| Formula | Symmetry | System | Functional | Remark | Formation energy [eV/atom] | experiment |
|---|---|---|---|---|---|---|
| Cs2NbBr2I4 | No. 12 | - | PET-OMat-S (machine-learned potential) | - | -1.23 | - |
| Hf3NbN4 | No. 15 | - | optB88-vdW | doubtful: it includes the strain energy of another functional's geometry | -1.96 | - |
| Hf2Ta2TeS3Se4 | Cm | - | HSE06+D3(BJ) | doubtful: it includes the strain energy of another functional's geometry | -1.21 | - |
| Ca3InN3 | Cmcm | - | DFT-PBEsol | - | -0.68 | - |
| ordered Hg0.5Zn0.5Se | No. 33 | - | hybrid DFT (HSE06) | - | -0.58 | - |
| Cu3CaYS4 | P-43m | - | PET-OMAD-S (machine-learned potential) | - | -0.85 | - |
| nickel tungstate (NiWO4) | No. 14 | - | DFT (r2SCAN) | - | -1.92 | NiWO4 (P2/c): formation enthalpy -1128.4 kJ/mol, or -1.9492 eV/atom (298 K) |
| D019 WIr3 | No. 194 | - | BLYP | doubtful: it includes the strain energy of another functional's geometry | -0.26 | - |
| Sr2Li2CuAgO4 | C2 | - | DFT (r2SCAN) | - | -1.83 | - |
| ordered RbPt2Se1.5S1.5 | No. 1 | - | PET-OMat-S+D3(BJ) (machine-learned potential) | - | -0.65 | - |
| Hg2Mg5CdTe8 | Pm | - | PET-OMat-S (machine-learned potential) | - | -0.64 | - |
| MnAs2F12 | No. 2 | - | hybrid DFT (HSE06) | doubtful: it includes the strain energy of another functional's geometry | -2.34 | - |
| Ca2LaInSe4 | No. 10 | - | WC | - | -1.72 | - |
| ordered Hg0.2Zn0.8Se0.4S0.4Te0.2 | No. 6 | - | DFT (LDA) | doubtful: it includes the strain energy of another functional's geometry | -0.56 | - |
| Cd2SnSiAs4 | I-4 | - | DFT (r2SCAN) | - | -0.20 | - |
| Ag4Zn3 | No. 139 | - | PET-MAD-S 1.6 (machine-learned potential) | - | -0.02 | - |
| AgSCO3F3 | No. 148 | - | r2SCAN+D3(BJ) | - | -1.34 | - |
| SrGe2P2 | R-3m | sheet, 1 layer | hybrid DFT (HSE06) | doubtful: it includes the strain energy of another functional's geometry | -0.36 | - |
| Li3ClI2 | No. 44 | - | BEEF-vdW | doubtful: it includes the strain energy of another functional's geometry | -1.60 | - |
| Ni3Co2Pt | Pm | - | DFT (r2SCAN) | - | -0.03 | - |
| Cu2Sb2S5 | No. 12 | - | r2SCAN+D3(BJ)-ATM+SOC | - | -0.26 | - |
| MoZr2N3 | No. 11 | - | MACE-MPA-0 (machine-learned potential) | - | -1.24 | - |
| RuPtNi2Al4 | No. 99 | - | SCAN+rVV10 | doubtful: it includes the strain energy of another functional's geometry | -0.93 | - |
| SnGe2Te3 | No. 11 | - | MACE-MPA-0 (machine-learned potential) | - | -0.13 | - |
| Ca4AlSn3 | I4/mcm | - | BEEF-vdW | doubtful: it includes the strain energy of another functional's geometry | -0.53 | - |
| TiCoAl2 | No. 166 | - | PET-OMat-S (machine-learned potential) | - | -0.19 | - |
| Ag3AuAl4O8 | No. 44 | - | AM05 | doubtful: it includes the strain energy of another functional's geometry | -1.93 | - |
| GdCuO2 | R-3m | - | SevenNet-l3i5 (machine-learned potential) | - | -2.34 | - |
| Cu3AgGe2S6 | No. 1 | - | BEEF-vdW | doubtful: it includes the strain energy of another functional's geometry | -0.32 | - |
| Ta4NbGe3 | No. 140 | - | optB88-vdW | doubtful: it includes the strain energy of another functional's geometry | -0.25 | - |
| Nb3N | No. 62 | - | r2SCAN-L | doubtful: it includes the strain energy of another functional's geometry | -0.69 | - |
| LaYMn2Al6 | Fm-3m | - | DFT-PBEsol | - | -0.29 | - |